Simulation summary

- diamond-cubic Ge [Fd-3m], Au migration by the interstitial mechanism, path: the lowest for long-range travel, charge +1: HSE (remark: an unconfirmed saddle) migration barrier 0.18 eV
- tungsten silicide (WSi2) [I4/mmm], tungsten vacancy migration, self-diffusion: optB86b-vdW on r2SCAN geometries (remark: not checked against measurements; a structure wasn't relaxed in its final electronic state; activation energies built on it missed their lab check) migration barrier (within the (001) plane) 6.66 eV, upper bound on the migration barrier (in all three dimensions) 9.53 eV
- hafnium(III) nitride (HfN) [Fm-3m], interstitial lithium diffusion: RPBE on r2SCAN geometries (remark: not checked against measurements) migration barrier (in all three dimensions) 1.45 eV, solution energy at the highest saddle (against bulk Li) 6.04 eV
- Ir_i diffusion along the CsCl-type IrAl Σ5 (310)[001] symmetric tilt boundary: GGA-PBEsol (remark: not checked against measurements) migration barrier (along [001]) 2.22 eV